| Formula | Case | Functional | Remark | ⁶⁷Zn NMR quadrupolar coupling parameter C_Q [MHz] | EFG asymmetry parameter η |
|---|---|---|---|---|---|
| InGaZnO₄ (amorphous) | Zn atom (neighbours O at 1.97, 2.02, 2.03 and 2.21 Å; H at 1.75 Å; nearest metal Zn at 2.85 Å; 1.75 Å from the defect) at interstitial H (charge -1; as H on metal; nearest metals Zn at 1.8 Å, In at 1.8 Å, In at 2.6 Å, In at 3.2 Å and Ga at 3.3 Å) | LAK on r²SCAN geometries | such values missed their lab check; a learned potential made the glass; usually not the lowest form at this charge; includes a lasting rearrangement of the glass; the sign means little, as η is near 1 | 15.0 | 0.95 |